{"formula": "oxidation of the Si-H bond in the SiGe cluster model SiH(GeH3)(OH)-H by aqueous peracetic acid", "case": "3 further explicit waters, etchant at 1 mol/L, multistep oxidation", "xc": "ωB97M-V/SMD//B3LYP-D4", "remark": "this method missed its lab check; in ωB97M-V/SMD it lies below a neighboring minimum, so is no barrier from that side", "ΔG(separated reactants → TS1) for Si-O formation with 2 H transfers at 25 °C [kJ mol⁻¹]": 66.3, "G(TS2, 2 H transfers) − G(separated reactants) at 25 °C [kJ mol⁻¹]": 63.4}
{"formula": "In at the coincidence interface of Cu(111) with C-terminated 3C-SiC(-1-1-1)", "case": "substituting for Cu 0.9 Å from the interface plane, one solute atom per 0.72 nm², matched at 13:9 surface cells, rotated by 13.9°, SiC strained by -1.4% and -1.4%", "xc": "DFT (r2SCAN)", "remark": "not checked against measurements; an idealized interface, with no sites tried inside the SiC", "segregation energy relative to a substitutional site in bulk Cu (negative = favorable segregation) [eV]": 0.02}
{"formula": "bare WC(0001), ending in W", "case": "ordered monolayer of the thiol C12H26S (R-SH → RS* + ½ H2, R = dodecyl), 3.9 molecules per nm², 2 per cell", "xc": "rev-vdW-DF2", "remark": "this kind of calculation missed its lab check; such tilts were far too large", "mean chain tilt from the substrate normal [°]": 44}
{"formula": "cubic BAs", "sg": "F-43m", "case": "Ir on B's site", "xc": "G0W0 from r2SCAN + r2SCAN relaxation energies", "remark": "spin-orbit coupling matters here, and is left out; less sure for a partly filled d or f shell; not converged with the cell's size; not checked against measurements", "(+/0) charge transition level above the VBM [eV]": 0.91, "(0/-) charge transition level above the VBM [eV]": 1.56}